Computed values

Crystal; Case; Method; Remark; Intrinsic-atomic-orbital (IAO) charge of C (ground state) [e]
SiO2 on the polar faces of 4H-SiC; "C atom (bonded to 1 F at 1.42 Å and 3 Si at 1.87 to 1.89 Å; bonded to the added F; 0.9 Å into the 4H-SiC from the interface at the C face (000-1) of 4H-SiC) at a C dangling bond (backed by three Si) with added F (charge 0; 0.2 Å into the 4H-SiC from the interface at the C face (000-1) of 4H-SiC) in a stack"; HSE06 hybrid DFT; one small model of the interface; -0.51